DFT results

HSE gives CsNaZn₂Sb₂ (P-3m1, No. 164) (remark: without LO-TO splitting) a highest zone-center phonon frequency of 204 cm-1.
rev-vdW-DF2 gives SrPd₂SiAs (I4mm, No. 107) a formation energy of -0.73 eV/atom.
GGA-PBEsol gives Cd3Y6Al2In (Immm) an elastic Debye temperature of 281.3 K.
r²SCAN gives cadmium metaborate (CdB₂O₄) (Cccm, No. 66) (uniaxial strain ∥ [100]: -1.6%) a lowest optical phonon at the zone centre (negative if imaginary) of 47.25 cm⁻¹, a mean electronic relative permittivity of 3.253 and a long-wavelength refractive index (mean over directions) of 1.804.
GGA-PBEsol predicts that β-MoB (Cmcm) (+1.6% biaxial strain in the (001) plane) (remark: without LO-TO splitting) has a highest zone-center phonon frequency of 718 cm-1.
rev-vdW-DF2 gives Al₄P₃Bi (R3m, No. 160) a density of states within about 0.2 eV of the Fermi level of 0.112 states/eV per atom.
PBEsol+DMFT gives ZrTiAs (I4/mmm, No. 139) (at p = 15 GPa) a largest lasting moment of a d shell in the paramagnet of 0.170 μB, a largest instantaneous moment of a d shell of 1.638 μB and a mass enhancement of the quasiparticles of 1.162.
DFT-LDA predicts that HfTaNbAu (I4/mmm, No. 139) has a density of states within about 0.4 eV of the Fermi level of 0.866 states/eV per atom.
r²SCAN predicts that ScCuIn (F-43m, No. 216) (cell parameters taken from ScZnIn) has a phonon-limited resistivity at 300 K of 51.8 μΩ cm.
PET-OMAD-S (machine-learned potential) gives HgZn7S6Se2 (P3m1) a shear modulus (Hill average) of 29.12 GPa, a Young's modulus (Hill average) of 76.70 GPa, an elastic constant C11 of 109.0 GPa, an elastic constant C12 of 52.97 GPa, an elastic constant C13 of 43.21 GPa and an elastic constant C33 of 131.9 GPa.
DFT-LDA gives W₃Ge₄Si₂ (C222, No. 21) a density of states within about 0.2 eV of the Fermi level of 0.236 states/eV per atom.
GGA-PBEsol predicts that AlIn₃Se₄ (Pm-3m, No. 221) has a volume of 23.4 Å³/atom.
r²SCAN gives HfNbW₂C₄ (Cmmm, No. 65) a volume of 11.0 Å³/atom.
r²SCAN predicts that WTaSi₂C₄ (P3m1, No. 156) has a density of states within about 0.2 eV of the Fermi level of 0.327 states/eV per atom.
GGA-PBEsol predicts that TiIr₄Al₅ (P4/mmm, No. 123) has a formation energy of -0.82 eV/atom.
HSE gives RbNaCdS₂ (I-4m2, No. 119) a theoretical band gap of 2.56 eV.